First-principles data

At the HISS level, W on Zn's site near the interface of amorphous HfO2 on amorphous InGaZn4O7 (0.3 Å into the amorphous HfO2 from interface 1) (remark: one site in one model; includes a wider rearrangement of the stack; the same calculation in HSE06 missed its lab check) shows a thermodynamic charge-state transition energy (+4/+3) measured from the valence band top of amorphous InGaZn4O7 of 3.35 eV. At the HSE06 level, N_O with added H near the a-Al2O3/a-InGaZn4O7 interface (6.4 Å into the amorphous InGaZn4O7 from interface 1) (remark: one site in one model; includes a wider rearrangement of the stack; this method missed its lab check) shows a thermodynamic charge-state transition energy (+5/+3) measured from the valence band top of amorphous InGaZn4O7 of 1.23 eV.